Computed values

| Crystal | Space group | Case | Method | Remark | Cr site-projected magnetic moment inside the PAW augmentation sphere, defect charge +5 [Bohr magnetons] | Cr site-projected magnetic moment inside the PAW augmentation sphere, defect charge +4 [Bohr magnetons] | Cr site-projected magnetic moment inside the PAW augmentation sphere, defect charge +3 [Bohr magnetons] | Cr site-projected magnetic moment inside the PAW augmentation sphere, defect charge +2 [Bohr magnetons] | Cr site-projected magnetic moment inside the PAW augmentation sphere, defect charge +1 [Bohr magnetons] | Cr site-projected magnetic moment inside the PAW augmentation sphere, defect charge 0 [Bohr magnetons] |
|---|---|---|---|---|---|---|---|---|---|---|
| monoclinic zirconia | P21/c, No. 14 | Cr in an interstitial position | r²SCAN | a lower state may be missing | 0.95 | 1.75 | 2.49 | 3.10 | 2.52 | 2.23 |